Calculations on Pr2Mn3Cu9Sb7 [P-6] with r²SCAN yield a crystal density of 7.78 g cm⁻³, an energy relative to competing phases of 86 meV/atom and an electronic density of states at the Fermi level N(E_F) of 0.12 per eV per atom.